Relaxed structures from a DFT study of interstitial O at the As core of the Lomer edge dislocation in GaAs (F-43m)

They can include metastable forms and reference structures, such as a clean host or a free molecule. Learned potentials proposed many of the starting structures, and made any amorphous part.

The defect in the dipole's cell (As280Ga280O, charge +2), relaxed in r2SCAN:
561
Lattice="19.9079 -20.1493 -2.0116 19.9108 20.1493 1.9971 0 0 16.0337" pbc="T T T"
Ga 19.951 -18.003 -0.009
As 22.045 -16.567 -0.012
As 18.073 -16.51 -0.011
Ga 20.449 -12.253 -0.012
Ga 24.44 -12.289 -0.012
Ga 16.553 -12.143 -0.011
Ga 12.637 -11.975 -0.007
As 26.518 -10.89 -0.011
As 18.539 -10.755 -0.011
As 22.461 -10.817 -0.012
As 10.621 -10.666 -0.005
As 14.644 -10.674 -0.01
Ga 8.625 -6.67 0
Ga 12.608 -6.672 -0.01
Ga 16.516 -6.563 -0.01
Ga 20.387 -6.478 -0.011
Ga 24.391 -6.481 -0.007
Ga 28.499 -6.392 -0.015
Ga 32.608 -6.407 0.002
As 10.62 -5.364 -0.004
As 6.72 -5.224 0
As 14.517 -5.224 -0.007
As 18.371 -5.036 -0.008
As 22.333 -5.025 -0.01
As 26.372 -4.993 0.002
As 34.713 -4.987 -0.013
As 30.574 -4.896 -0.004
Ga 9.393 -1.245 -0.005
Ga 11.826 -1.248 -0.001
Ga 5.548 -0.824 -0.002
Ga 15.673 -0.825 -0.005
Ga 1.54 -0.742 -0.001
Ga 19.681 -0.741 -0.006
Ga 23.697 -0.689 0.003
Ga 37.329 -0.698 -0.012
Ga 33.251 -0.631 -0.013
Ga 27.662 -0.497 0.084
As 19.55 -19.403 1.994
Ga 18.295 -15.096 1.993
Ga 22.263 -15.144 1.992
As 20.332 -13.674 1.992
As 24.351 -13.743 1.991
As 16.477 -13.518 1.993
Ga 18.545 -9.362 1.993
Ga 22.465 -9.374 1.993
Ga 26.51 -9.398 1.993
Ga 10.62 -9.325 1.999
Ga 14.641 -9.33 1.993
As 8.609 -8.011 2.004
As 12.633 -8.012 1.995
As 16.591 -7.931 1.994
As 20.483 -7.901 1.994
As 24.471 -7.936 1.997
As 28.52 -7.879 1.994
Ga 10.608 -4.035 2
Ga 6.832 -3.864 2.005
Ga 14.391 -3.864 1.996
Ga 18.169 -3.627 1.996
Ga 22.137 -3.597 1.995
Ga 26.226 -3.512 1.993
Ga 34.837 -3.529 1.988
Ga 30.549 -3.366 1.972
As 8.784 -2.52 1.997
As 12.44 -2.521 2.006
As 5.11 -2.215 2.001
As 16.118 -2.213 1.999
As 20.053 -2.144 1.997
As 24.058 -2.111 1.996
As 36.992 -2.117 1.989
As 28.213 -2.007 1.979
As 32.838 -2.027 1.99
Ga 8.185 1.904 1.998
Ga 13.033 1.902 2.004
Ga 4.056 2.096 2.001
Ga 17.167 2.095 2.002
Ga 21.18 2.152 2.004
Ga 35.925 2.207 1.988
Ga 25.088 2.259 2.035
Ga 28.792 2.691 1.986
Ga 32.255 2.673 1.983
As 10.613 3.1 2.001
As 6.243 3.461 1.998
As 14.983 3.456 2.006
As 19.087 3.583 2.004
As 23.039 3.67 2.013
As 26.769 3.947 2
As 34.277 3.93 1.987
As 30.53 4.283 1.992
Ga 8.606 7.713 2.001
Ga 12.633 7.713 2.002
Ga 16.703 7.858 2.004
Ga 20.691 7.903 2.004
Ga 24.591 8.015 2.001
Ga 28.513 8.177 1.994
As 10.621 9.236 2.002
As 14.631 9.256 2.003
As 18.68 9.333 2.004
As 22.604 9.398 2.001
As 26.506 9.478 1.999
Ga 24.633 13.585 2
Ga 16.772 13.67 2.003
Ga 20.769 13.669 2
As 18.827 15.12 1.998
As 22.78 15.111 1.997
Ga 19.949 -18.004 3.998
As 22.043 -16.567 3.996
As 18.072 -16.511 3.997
Ga 20.449 -12.253 3.997
Ga 24.44 -12.288 3.996
Ga 16.553 -12.143 3.998
Ga 12.638 -11.974 4.001
As 26.517 -10.887 3.998
As 18.539 -10.755 3.997
As 22.46 -10.817 3.997
As 10.622 -10.665 4.004
As 14.645 -10.673 3.998
Ga 8.623 -6.67 4.008
Ga 12.607 -6.672 3.999
Ga 16.514 -6.563 3.998
Ga 20.383 -6.479 3.998
Ga 24.389 -6.47 3.998
Ga 28.475 -6.376 3.995
Ga 32.582 -6.38 3.995
As 10.618 -5.364 4.005
As 6.717 -5.224 4.008
As 14.516 -5.224 4.002
As 18.37 -5.036 4
As 22.328 -5.026 4
As 26.362 -4.972 3.995
As 34.693 -4.978 3.996
As 30.525 -4.848 3.991
Ga 9.393 -1.244 4.003
Ga 11.827 -1.247 4.007
Ga 5.545 -0.825 4.006
Ga 15.678 -0.825 4.003
Ga 1.534 -0.743 4.007
Ga 19.695 -0.741 4.002
Ga 23.732 -0.692 4.001
Ga 37.319 -0.699 3.993
Ga 27.823 -0.619 3.995
Ga 33.23 -0.621 3.995
As 7.743 0.521 4.001
As 13.483 0.517 4.01
As 3.671 0.693 4.004
As 17.557 0.692 4.006
As 21.588 0.75 4.004
As 25.618 0.833 4.002
As 35.427 0.82 3.992
As 31.766 1.345 3.994
As 29.278 1.352 3.993
Ga 10.615 4.63 4.006
Ga 6.408 4.905 4.003
Ga 14.82 4.902 4.009
Ga 18.874 5.006 4.008
Ga 22.835 5.075 4.016
Ga 26.682 5.317 4.002
Ga 34.373 5.304 3.992
Ga 30.531 5.58 3.997
As 8.584 6.208 4.005
As 12.648 6.206 4.007
As 16.787 6.402 4.009
As 20.8 6.485 4.011
As 24.665 6.64 4.005
As 28.523 6.847 4
As 32.539 6.842 3.995
Ga 10.624 10.741 4.006
Ga 14.647 10.742 4.011
Ga 18.68 10.778 4.007
Ga 22.601 10.79 4.006
Ga 26.508 10.823 4.003
As 16.678 12.213 4.007
As 20.664 12.247 4.005
As 24.558 12.218 4.004
As 12.645 12.255 4.014
Ga 22.972 16.522 4.002
Ga 19.009 16.551 4.001
As 21.089 18.002 4
As 19.55 -19.403 6.003
Ga 18.294 -15.097 6.001
Ga 22.263 -15.144 6
As 20.331 -13.675 6
As 24.351 -13.743 5.999
As 16.477 -13.518 6.003
Ga 18.544 -9.363 6.002
Ga 22.466 -9.371 6
Ga 26.508 -9.395 6.001
Ga 10.619 -9.325 6.008
Ga 14.64 -9.33 6.002
As 8.608 -8.011 6.012
As 12.632 -8.013 6.004
As 16.591 -7.931 6.003
As 20.482 -7.902 6.002
As 24.472 -7.93 6.002
As 28.515 -7.873 6.002
Ga 10.607 -4.035 6.008
Ga 6.831 -3.864 6.014
Ga 14.392 -3.864 6.004
Ga 18.171 -3.626 6.004
Ga 22.141 -3.595 6.004
Ga 26.229 -3.519 6.002
Ga 34.827 -3.522 6
Ga 30.529 -3.362 6.002
As 8.784 -2.519 6.005
As 12.44 -2.521 6.014
As 5.109 -2.215 6.009
As 16.119 -2.214 6.008
As 20.056 -2.145 6.006
As 24.065 -2.112 6.004
As 36.987 -2.117 5.998
As 28.224 -2.018 6.003
As 32.827 -2.023 6
Ga 8.185 1.904 6.006
Ga 13.035 1.901 6.012
Ga 4.054 2.095 6.009
Ga 17.172 2.094 6.009
Ga 21.19 2.15 6.007
Ga 25.127 2.215 6.006
Ga 35.922 2.206 5.996
Ga 28.791 2.685 6.002
Ga 32.257 2.68 6
As 10.613 3.099 6.009
As 6.242 3.46 6.006
As 14.985 3.454 6.013
As 19.094 3.58 6.011
As 23.065 3.648 6.008
As 26.77 3.943 6.004
As 34.28 3.934 5.998
As 30.526 4.281 6.001
Ga 8.604 7.715 6.009
Ga 12.631 7.713 6.011
Ga 16.702 7.857 6.014
Ga 20.687 7.908 6.011
Ga 24.592 8.017 6.007
Ga 28.515 8.18 6.003
As 10.618 9.238 6.011
As 14.629 9.255 6.014
As 18.677 9.335 6.012
As 22.604 9.398 6.009
As 26.507 9.48 6.007
Ga 24.63 13.586 6.008
Ga 16.76 13.676 6.008
Ga 20.762 13.671 6.008
As 18.817 15.122 6.006
As 22.775 15.111 6.006
Ga 19.951 -18.003 8.006
As 22.045 -16.567 8.003
As 18.073 -16.51 8.005
Ga 20.448 -12.254 8.004
Ga 24.44 -12.288 8.004
Ga 16.553 -12.143 8.008
Ga 12.637 -11.975 8.01
As 26.517 -10.888 8.004
As 18.538 -10.755 8.007
As 22.46 -10.818 8.003
As 10.62 -10.667 8.012
As 14.644 -10.674 8.007
Ga 8.623 -6.67 8.017
Ga 12.607 -6.672 8.008
Ga 16.514 -6.563 8.006
Ga 20.383 -6.479 8.006
Ga 24.389 -6.47 8.006
Ga 28.475 -6.376 8.008
Ga 32.582 -6.38 8.007
As 10.618 -5.364 8.013
As 6.717 -5.224 8.016
As 14.516 -5.224 8.01
As 18.37 -5.036 8.008
As 22.328 -5.026 8.007
As 26.362 -4.972 8.009
As 34.693 -4.977 8.005
As 30.525 -4.848 8.012
Ga 9.393 -1.244 8.011
Ga 11.827 -1.247 8.015
Ga 5.545 -0.825 8.014
Ga 15.678 -0.825 8.011
Ga 1.534 -0.743 8.015
Ga 19.696 -0.741 8.01
Ga 23.733 -0.692 8.008
Ga 37.319 -0.699 8.002
Ga 27.823 -0.619 8.01
Ga 33.23 -0.621 8.004
As 7.743 0.521 8.009
As 13.483 0.517 8.018
As 3.671 0.693 8.012
As 17.557 0.692 8.014
As 21.588 0.75 8.011
As 25.618 0.833 8.009
As 35.427 0.82 8.001
As 31.766 1.345 8.006
As 29.278 1.352 8.01
Ga 10.615 4.629 8.013
Ga 6.407 4.905 8.011
Ga 14.82 4.901 8.015
Ga 18.875 5.004 8.013
Ga 22.835 5.074 8.001
Ga 26.683 5.317 8.006
Ga 34.373 5.304 8.004
Ga 30.531 5.58 8.005
As 8.583 6.207 8.012
As 12.647 6.205 8.014
As 16.788 6.399 8.016
As 20.8 6.484 8.01
As 24.666 6.64 8.009
As 28.523 6.847 8.006
As 32.539 6.842 8.002
Ga 10.619 10.746 8.013
Ga 14.638 10.752 8.013
Ga 18.676 10.78 8.015
Ga 22.599 10.79 8.013
Ga 26.507 10.823 8.011
As 16.672 12.218 8.013
As 20.661 12.248 8.012
As 24.556 12.219 8.012
As 12.629 12.274 8.013
Ga 22.97 16.522 8.01
Ga 19.004 16.552 8.01
As 21.085 18.002 8.008
As 19.556 -19.401 10.01
Ga 18.294 -15.096 10.01
Ga 22.262 -15.144 10.008
As 20.331 -13.675 10.008
As 24.351 -13.743 10.007
As 16.476 -13.519 10.012
Ga 18.546 -9.362 10.01
Ga 22.466 -9.374 10.007
Ga 26.511 -9.398 10.009
Ga 10.619 -9.326 10.016
Ga 14.64 -9.33 10.01
As 8.609 -8.012 10.02
As 12.632 -8.013 10.012
As 16.591 -7.931 10.011
As 20.484 -7.901 10.011
As 24.471 -7.936 10.006
As 28.521 -7.879 10.009
Ga 10.608 -4.035 10.017
Ga 6.832 -3.864 10.022
Ga 14.391 -3.864 10.012
Ga 18.169 -3.627 10.012
Ga 22.137 -3.597 10.012
Ga 26.226 -3.513 10.012
Ga 34.838 -3.529 10.012
Ga 30.549 -3.366 10.031
As 8.784 -2.52 10.013
As 12.44 -2.521 10.023
As 5.11 -2.215 10.018
As 16.118 -2.213 10.017
As 20.053 -2.144 10.015
As 24.058 -2.111 10.013
As 36.992 -2.117 10.006
As 28.213 -2.007 10.026
As 32.838 -2.027 10.008
Ga 8.185 1.904 10.014
Ga 13.033 1.901 10.02
Ga 4.055 2.096 10.016
Ga 17.167 2.095 10.016
Ga 21.181 2.152 10.01
Ga 35.925 2.207 10.005
Ga 25.088 2.259 9.976
Ga 28.792 2.69 10.018
Ga 32.255 2.673 10.018
As 10.613 3.099 10.017
As 6.243 3.46 10.014
As 14.983 3.455 10.021
As 19.088 3.582 10.019
As 23.039 3.67 10.004
As 26.769 3.947 10.007
As 34.277 3.931 10.009
As 30.53 4.283 10.01
Ga 8.604 7.714 10.016
Ga 12.631 7.713 10.016
Ga 16.703 7.857 10.017
Ga 20.691 7.902 10.016
Ga 24.591 8.015 10.013
Ga 28.513 8.177 10.011
As 10.618 9.238 10.015
As 14.63 9.255 10.013
As 18.68 9.332 10.017
As 22.604 9.397 10.016
As 26.506 9.478 10.015
Ga 24.63 13.586 10.017
Ga 16.759 13.676 10.017
Ga 20.762 13.671 10.016
As 18.817 15.121 10.015
As 22.775 15.111 10.014
Ga 27.662 -0.496 11.92
Ga 19.95 -18.003 12.015
As 22.045 -16.567 12.012
As 18.072 -16.51 12.014
Ga 20.449 -12.253 12.013
Ga 24.44 -12.289 12.012
Ga 16.553 -12.142 12.015
Ga 12.637 -11.974 12.018
As 26.517 -10.89 12.013
As 18.539 -10.754 12.014
As 22.461 -10.817 12.012
As 10.62 -10.667 12.02
As 14.644 -10.674 12.015
Ga 8.625 -6.671 12.025
Ga 12.608 -6.672 12.016
Ga 16.516 -6.563 12.015
Ga 20.387 -6.478 12.016
Ga 24.391 -6.481 12.011
Ga 28.5 -6.392 12.018
Ga 32.607 -6.408 11.999
As 10.62 -5.364 12.021
As 6.72 -5.224 12.025
As 14.517 -5.224 12.018
As 18.371 -5.036 12.017
As 22.333 -5.025 12.017
As 26.372 -4.993 12.003
As 34.713 -4.988 12.013
As 30.575 -4.895 12.009
Ga 9.393 -1.245 12.02
Ga 11.826 -1.248 12.024
Ga 5.548 -0.824 12.022
Ga 15.673 -0.825 12.02
Ga 1.54 -0.742 12.022
Ga 19.681 -0.741 12.018
Ga 23.698 -0.688 12.007
Ga 37.33 -0.697 12.007
Ga 33.249 -0.631 12.011
As 7.745 0.521 12.017
As 13.48 0.518 12.027
As 3.675 0.694 12.02
As 17.549 0.694 12.022
As 21.568 0.755 12.019
As 35.434 0.82 12.008
As 25.529 0.898 11.982
As 29.268 1.35 12.019
As 31.76 1.322 12.016
Ga 10.615 4.63 12.021
Ga 6.407 4.905 12.019
Ga 14.819 4.902 12.023
Ga 18.872 5.006 12.022
Ga 22.836 5.073 12.016
Ga 26.677 5.315 12.013
Ga 34.372 5.303 12.013
Ga 30.529 5.581 12.014
As 8.584 6.208 12.02
As 12.648 6.207 12.021
As 16.786 6.403 12.023
As 20.8 6.483 12.022
As 24.663 6.641 12.018
As 28.519 6.844 12.015
As 32.538 6.842 12.012
Ga 10.624 10.741 12.02
Ga 14.647 10.741 12.016
Ga 18.681 10.776 12.02
Ga 22.601 10.788 12.021
Ga 26.508 10.822 12.019
As 16.679 12.212 12.018
As 20.664 12.246 12.019
As 24.557 12.218 12.02
As 12.645 12.255 12.012
Ga 22.972 16.522 12.019
Ga 19.009 16.551 12.02
As 21.089 18.002 12.016
As 19.556 -19.401 14.02
Ga 18.294 -15.096 14.018
Ga 22.263 -15.144 14.017
As 20.331 -13.675 14.017
As 24.351 -13.743 14.016
As 16.476 -13.519 14.018
Ga 18.546 -9.362 14.018
Ga 22.467 -9.373 14.017
Ga 26.51 -9.402 14.018
Ga 10.619 -9.326 14.024
Ga 14.641 -9.329 14.019
As 8.609 -8.012 14.029
As 12.633 -8.013 14.021
As 16.591 -7.931 14.02
As 20.484 -7.901 14.019
As 24.474 -7.935 14.018
As 28.524 -7.889 14.018
Ga 10.609 -4.035 14.025
Ga 6.836 -3.864 14.03
Ga 14.391 -3.864 14.02
Ga 18.165 -3.627 14.021
Ga 22.127 -3.592 14.02
Ga 26.153 -3.585 14.019
Ga 34.916 -3.533 14.016
Ga 30.793 -3.448 14.02
As 8.787 -2.52 14.022
As 12.441 -2.52 14.031
As 5.117 -2.214 14.026
As 16.116 -2.213 14.025
As 20.045 -2.142 14.023
As 24.045 -2.097 14.021
O 29.577 -2.069 14.017
As 37.036 -2.117 14.014
As 32.958 -2.046 14.016
As 27.832 -1.76 14.018
Ga 8.186 1.904 14.023
Ga 13.032 1.902 14.029
Ga 4.056 2.096 14.025
Ga 17.165 2.095 14.026
Ga 21.176 2.153 14.024
Ga 35.923 2.207 14.013
Ga 25.096 2.253 14.022
Ga 28.786 2.69 14.019
Ga 32.248 2.668 14.018
As 10.613 3.1 14.026
As 6.243 3.461 14.022
As 14.982 3.456 14.03
As 19.085 3.584 14.028
As 23.041 3.664 14.025
As 26.767 3.948 14.021
As 34.272 3.926 14.015
As 30.525 4.281 14.018
Ga 8.605 7.713 14.025
Ga 12.633 7.712 14.025
Ga 16.703 7.857 14.027
Ga 20.69 7.902 14.027
Ga 24.59 8.015 14.024
Ga 28.512 8.177 14.02
As 10.621 9.236 14.024
As 14.631 9.256 14.025
As 18.68 9.332 14.027
As 22.604 9.397 14.025
As 26.505 9.478 14.023
Ga 24.633 13.585 14.024
Ga 16.772 13.669 14.021
Ga 20.769 13.668 14.024
As 18.827 15.119 14.023
As 22.78 15.111 14.023
As 7.745 0.521 16.026
As 13.48 0.518 16.035
As 3.675 0.694 16.03
As 17.549 0.694 16.031
As 21.568 0.756 16.03
As 35.435 0.821 16.019
As 29.268 1.35 16.018
As 31.76 1.322 16.019
Ga 10.615 4.63 16.03
Ga 6.408 4.905 16.028
Ga 14.82 4.902 16.033
Ga 18.872 5.006 16.033
Ga 22.836 5.073 16.033
Ga 26.677 5.316 16.029
Ga 34.372 5.303 16.017
Ga 30.529 5.58 16.021
As 8.584 6.208 16.029
As 12.648 6.207 16.031
As 16.786 6.403 16.034
As 20.8 6.483 16.033
As 24.663 6.641 16.029
As 28.52 6.844 16.024
As 32.538 6.842 16.019
Ga 10.631 10.738 16.03
Ga 14.647 10.745 16.03
Ga 18.682 10.777 16.031
Ga 22.602 10.789 16.03
Ga 26.508 10.822 16.028
As 16.68 12.214 16.03
As 20.665 12.247 16.029
As 24.558 12.218 16.029
As 12.644 12.26 16.029
Ga 19.038 16.549 16.027
Ga 22.983 16.521 16.027
As 21.105 18.004 16.025
As 25.528 0.898 16.062
